{"compound": "the reaction HCOOH* → HCO* + OH* on Ru(10-15) precovered with 1.8 (EtCp) per nm²", "system": "1.69 nm² cell", "method": "rev-vdW-DF2", "remark": "this method missed its lab check on clean surfaces' barriers", "reverse activation barrier from the separately adsorbed products [eV]": 1.28}